* HgZn4S5 (I-4): r2SCAN calculated band gap 1.90 eV
* PtNiP4 (P21/c, #14): r2SCAN+rVV10 calculated band gap 0.10 eV
* AlSrAsTe (Pca21, #29): HSE06 calculated band gap 2.07 eV
* ilmenite-type sodium bismuthate: an optimally tuned hybrid with spin-orbit coupling calculated band gap 3.17 eV [observed: band gap = 2.6 eV]
* Sr2Ta2O7 (Cmc21): HSE06 calculated band gap 4.50 eV [observed: Sr2Ta2O7 (Cmcm): band gap = 4.6 eV (powder)]
* Pt3Cs2Ge4 (I4/mmm, #139): r2SCAN+rVV10 calculated band gap 0.00 eV
* VNb2Te4 (C2/m, #12): r2SCAN calculated band gap 0.00 eV
* Ba2ZrSe2S2 (Pbam): r2SCAN calculated band gap 1.69 eV
* CdSiSb2 (I-42d, #122): DD-RSH-CAM with spin-orbit coupling calculated band gap 0.69 eV
* WSi2O6 (C2/c, #15): r2SCAN+U calculated band gap 2.21 eV
* YZrBi (I4/mmm): r2SCAN+rVV10 calculated band gap 0.00 eV
* Al5In4As9 (I-4m2, #119): DD-r2SCANH with spin-orbit coupling calculated band gap 1.72 eV
* Al3Rb6H4F11 (Pmmm, #47): HSE06 calculated band gap 4.84 eV
* BeZn2S3 (Cmc21, #36): HSE06 calculated band gap 4.22 eV
* MoPb12KS14 (P1, #1): r2SCAN+rVV10 calculated band gap 0.67 eV
* Al2BaAs2 (P63/mmc, #194): LDA calculated band gap 0.00 eV